{"formula": "Y2GeS", "sg": "R-3m", "xc": "r²SCAN+SOC", "average DOS within approximately ±0.2 eV of the Fermi level [states/eV per atom]": 0.197, "avg. Fermi velocity v_F [10⁵ m/s]": 4.959}
{"formula": "Ti5AgAl4", "sg": "P4/mmm", "xc": "GGA-PBEsol", "remark": "doubtful: the average over energy may be far from the value at the Fermi level itself, and can even change the other way", "average DOS within approximately ±0.2 eV of the Fermi level [states/eV per atom]": 0.901}
{"formula": "L12 TaCo3", "sg": "Pm-3m", "case": "+2.4% biaxial strain in the (111) plane", "xc": "GGA-PBEsol", "average DOS within approximately ±0.2 eV of the Fermi level [states/eV per atom]": 1.056, "avg. Fermi velocity v_F [10⁵ m/s]": 2.403, "total energy per atom referenced to zero strain [meV/atom]": 23.04, "⟨σ_∥⟩ (tension positive) [GPa]": 12.53}
{"formula": "Ti2CuAl", "sg": "P4/mmm", "xc": "HSE", "average DOS within approximately ±0.2 eV of the Fermi level [states/eV per atom]": 0.927, "avg. Fermi velocity v_F [10⁵ m/s]": 3.145}
{"formula": "1T-VSe2", "sg": "P-3m1", "case": "-1.6% biaxial strain in the (0001) plane", "xc": "r²SCAN+D3(BJ)", "average DOS within approximately ±0.2 eV of the Fermi level [states/eV per atom]": 0.526, "avg. Fermi velocity v_F [10⁵ m/s]": 1.908, "spin polarization near E_F [%]": 74.60, "max. atomic spin moment m_s [μB]": 1.266, "total energy per atom referenced to zero strain [meV/atom]": 4.670, "⟨σ_∥⟩ (tension positive) [GPa]": -2.308}
{"formula": "Cs2ZnF5", "sg": "P4/mmm", "case": "-1% biaxial strain in the (001) plane", "xc": "WC", "remark": "doubtful: the average over energy may be far from the value at the Fermi level itself, and can even change the other way", "average DOS within approximately ±0.2 eV of the Fermi level [states/eV per atom]": 0.864}
{"formula": "VNb2W3", "sg": "P4/mmm", "xc": "HSE", "average DOS within approximately ±0.2 eV of the Fermi level [states/eV per atom]": 0.634}
{"formula": "Zr2BTe", "sg": "R-3m", "xc": "GGA-PBEsol", "average DOS within approximately ±0.2 eV of the Fermi level [states/eV per atom]": 0.456, "avg. Fermi velocity v_F [10⁵ m/s]": 4.807, "Voigt–Reuss–Hill shear modulus [GPa]": 80.26, "Hill-averaged Young's modulus [GPa]": 198.1, "C11 [GPa]": 223.0, "C12 [GPa]": 64.55}
{"formula": "Mn2Ge", "sg": "P63/mmc", "case": "+3% shear strain between [0001] and [11-20]", "xc": "LDA", "average DOS within approximately ±0.2 eV of the Fermi level [states/eV per atom]": 1.115, "spin polarization near E_F [%]": -23.72, "max. atomic spin moment m_s [μB]": 2.384}
{"formula": "Ni6SiSb", "sg": "P4/mmm", "xc": "r²SCAN", "average DOS within approximately ±0.2 eV of the Fermi level [states/eV per atom]": 0.533}
{"formula": "AuCuGaAl", "sg": "Cmme", "case": "on the lattice of IrCuGaAl", "xc": "optB88-vdW", "average DOS within approximately ±0.2 eV of the Fermi level [states/eV per atom]": 0.385}
{"formula": "Mg2Co3As", "sg": "R-3m", "xc": "r²SCAN", "average DOS within approximately ±0.2 eV of the Fermi level [states/eV per atom]": 0.549, "spin polarization near E_F [%]": -46.12, "max. atomic spin moment m_s [μB]": 0.970}
{"formula": "Zr3ON", "sg": "R32", "xc": "HSE12", "average DOS within approximately ±0.2 eV of the Fermi level [states/eV per atom]": 0.297}
{"formula": "VPd", "sg": "P4/mmm", "xc": "GGA-PBEsol", "average DOS within approximately ±0.2 eV of the Fermi level [states/eV per atom]": 0.919, "avg. Fermi velocity v_F [10⁵ m/s]": 3.943, "Voigt–Reuss–Hill shear modulus [GPa]": 105.9, "Hill-averaged Young's modulus [GPa]": 274.4, "C11 [GPa]": 437.5, "C12 [GPa]": 76.70}
{"formula": "Ti2TaLi", "sg": "P4/mmm", "case": "on the lattice of Ti2TaZn", "xc": "OFR2", "average DOS within approximately ±0.2 eV of the Fermi level [states/eV per atom]": 1.338, "avg. Fermi velocity v_F [10⁵ m/s]": 2.472}
{"formula": "L12 Pt3Ag", "sg": "Pm-3m", "case": "-1% uniaxial strain along [110]", "xc": "WC+SOC", "remark": "doubtful", "average DOS within approximately ±0.2 eV of the Fermi level [states/eV per atom]": 0.985}